Simulation summary

## Cd3Zn2SeTe4 [Imm2, No. 44]
r²SCAN+SOC results
remark: doubtful: it includes the strain energy of another functional's geometry
formation energy: -0.6 eV/atom

## Mg2Rh [P-62m, No. 189]
rev-vdW-DF2 results
remark: doubtful: it includes the strain energy of another functional's geometry
formation energy: -0.4 eV/atom

## LaYCu2S2Te2 [Pc, No. 7]
LDA results
remark: doubtful: it includes the strain energy of another functional's geometry
formation energy: -1.3 eV/atom

## SrCa3Ag8Al8 [I4mm, No. 107]
PBEsol results
formation energy: -0.3 eV/atom

## SnGe4Si7 [Cm, No. 8]
r2SCAN results
remark: doubtful: it includes the strain energy of another functional's geometry
formation energy: 0.1 eV/atom

## Ta8B3P [P422, No. 89]
r2SCAN results
formation energy: -0.6 eV/atom

## Ti3VN4 [Pm-3m, No. 221]
SCAN results
formation energy: -1.8 eV/atom

## Ti2RuPtBi2 [I-42d, No. 122]
LDA results
remark: doubtful: it includes the strain energy of another functional's geometry
formation energy: -0.3 eV/atom

## V4Co5Pd [Cm, No. 8]
r2SCAN results
remark: doubtful: it includes the strain energy of another functional's geometry
formation energy: 0.0 eV/atom

## Mg5STe2Se2 [Cm, No. 8]
SCAN results
remark: doubtful: it includes the strain energy of another functional's geometry
formation energy: -1.3 eV/atom

## CsK2OsO4 [I-4m2, No. 119]
PBEsol results
formation energy: -1.4 eV/atom

## HfNbMn2 [P4/mmm, No. 123]
PBEsol results
formation energy: -0.2 eV/atom